DFT results

orthorhombic Be2Hg2STe3 (Pmm2, No. 25), neutral vacancy on the S sublattice (V(S)), periodic cell with 32 atoms by r²SCAN+D4 -> theoretical energy gap between occupied and unoccupied states 0.000 eV
rutile TiO2 (P42/mnm) by HSE -> theoretical largest gap near EF 3.440 eV, theoretical energy gap between occupied and unoccupied states 3.440 eV; vs observed: band gap 2.9 eV (rutile, indirect)
(0 1 0)-oriented orthorhombic cadmium mercury oxide Cd2HgO3 surface (Imm2, No. 44), slab thickness = 10.8 Å by HSE -> theoretical electronic band gap 0.98 eV
L12 Co3Ti by PBEsol+DMFT (remark: doubtful: differences from other cells or methods may come from unequal k-meshes, smearings or other settings) -> largest equal-time local magnetic moment of any d shell 1.458 μB